First-principles data

Task: estimate the r²SCAN+SOC result for Ga incorporated on the Sn sublattice (Ga_Sn) in SnSi5C6 (space group P-4m2, #115) (1 in every 4 substituted).
Answer: substitution energy -0.82 eV

Q: What does SevenNet-0 (machine-learned potential) give for Pb incorporated on the W sublattice (Pb_W) (11-fold site) in WAl4 (space group P1, #1) (1 in every 6 substituted)?
A: The substitution energy is 2.35 eV.

Q: What does DFT (LDA) give for O incorporated on the S sublattice (O_S) (2-fold site) in NaBS2 (space group R-3c, #167) (1 in every 24 substituted) (remark: doubtful: it includes the strain energy of another functional's geometry)?
A: The substitution energy is -3.14 eV.

Task: estimate the MACE-MPA-0 (machine-learned potential) result for P incorporated on the Se sublattice (P_Se) (next to 1 Hf and 2 Ta) in TiHf2TaSe8 (space group C2/m, #12) (1 in every 24 substituted) (remark: doubtful: it includes the strain energy of another functional's geometry).
Answer: substitution energy 1.08 eV

Task: estimate the r²SCAN+rVV10 result for P incorporated on the Se sublattice (P_Se) (site 2 of 3) in La3MnGaSe7 (space group P63, #173) (1 in every 28 substituted) (remark: not the ground state; doubtful: it includes the strain energy of another functional's geometry).
Answer: substitution energy 2.42 eV

Q: What does hybrid DFT (HSE06) give for Bi incorporated on the Te sublattice (Bi_Te) (site 2 of 3) in Mg3Cd2ZnTe6 (space group P-4m2, #115) (1 in every 24 substituted) (remark: doubtful: it includes the strain energy of another functional's geometry)?
A: The substitution energy is 2.61 eV.

Task: estimate the r²SCAN+rVV10 result for Cr incorporated on the Mn sublattice (Cr_Mn) in MnFeSn4 (space group I422, #97) (1 in every 4 substituted).
Answer: substitution energy 0.44 eV

Q: What does MACE-MPA-0 (machine-learned potential) give for Hf incorporated on the Sc sublattice (Hf_Sc) in ScRhPt2 (space group P4/mmm, #123) (1 in every 8 substituted)?
A: The substitution energy is -0.54 eV.